Simulation summary

Compound, Space group, Case, lab value, Functional, Remark, Result
Hf2TiMoN2, Amm2, "P substituting for N (next to 4 Hf, 1 Mo and 1 Ti), 1 in 8", -, DFT-r2SCAN, -, lattice parameter a 3.208 Å; lattice parameter b 7.642 Å; lattice parameter c 7.028 Å; mean dopant-site bond length (CN = 6) 2.368 Å; lattice volume change on a per-atom basis 4.655 %
Ca7Pd2Au2 (0 1 0), Imm2, 7.6 Å thin film, -, DFT-PBEsol, -, calculated band gap 0.00 eV
Ir3RhAl4, I4/mmm, -, -, PET-OMAD-S (machine-learned potential), -, volume 13.3 A^3/atom
LaCePt8In2, P-4m2, -, -, DFT-HSE06, -, DOS near E_F (about ±0.4 eV) 0.536 states/eV per atom
TiMoC, R3m, "(11-20) surface, 6.0 Å film", -, MS-PBEl, doubtful: it includes the strain energy of another functional's geometry, surface energy per unit area 3.15 J/m²
KCuCl2, R-3m, -, -, PET-OMAD-S (machine-learned potential), -, formation energy from the elements -1.16 eV atom⁻¹
La5RuTe4 (0 0 1), I4/m, 9.6 Å thin film, -, DFT-r2SCAN, -, DOS near E_F (about ±0.2 eV) 0.653 states/eV per atom
Ba2PtZn3Ga4, P-4m2, "aluminum substitutional on platinum (Al_Pt), 1 in every 4 substituted", -, DFT-r2SCAN, doubtful, substitution energy 0.89 eV
C49 TiSi2, Cmcm, -, -, DFT-r2SCAN, -, DOS near E_F (about ±0.2 eV) 0.245 states/eV per atom
CsK2Cu3Sb2, R-3m, "neutral cesium vacancy defect (v_Cs), 32-atom host supercell, chemical potentials taken from the elemental phases", -, DFT-r2SCAN, doubtful, E_form 1.90 eV
Y4TaN5, I4, "oxygen substitutional on nitrogen (O_N) (6-fold site), 1 in every 20 substituted", -, DFT-r2SCAN, -, lattice parameter a 7.510 Å; lattice parameter c 4.827 Å; mean dopant-site bond length (CN = 6) 2.436 Å; lattice volume change on a per-atom basis -0.551 %
KAlC2O6, R-3, "nitrogen substitutional on oxygen (N_O), dopant: N, 16.7%", -, DFT-r2SCAN, -, total spin moment per cell 1 μB; maximum atom-resolved spin moment 0.462 μB
ordered Si0.5Ge0.5 (0 0 1), Fmmm, 14.6 Å thick hydrogen-passivated film, "Si0.5Ge0.5 (alloy, amorphous): optical gap 1.45 eV (film, hydrogenated a-Si,Ge:H, about 50 at.% Ge, glow discharge, Tauc plot)", r2SCAN+SOC, -, calculated band gap 0.68 eV
Y6Rh5Ga (0 0 1), Immm, 14.5 Å thin film, -, N12, doubtful: it includes the strain energy of another functional's geometry, surface energy per unit area 1.37 J/m²
ordered In0.4Ga0.4Al0.2N, Cm, "neutral oxygen interstitial (O_i), 30-atom simulation cell", -, DFT-HSE06, -, calculated largest spacing between adjacent energy levels near the Fermi level 2.073 eV; calculated occupied-unoccupied gap 2.073 eV
SrTa2O6, P-31m, -, "SrTa2O6 (orthorhombic, Pnma): band gap 4.4 eV", DFT (LDA), -, calculated min. direct gap 4.342 eV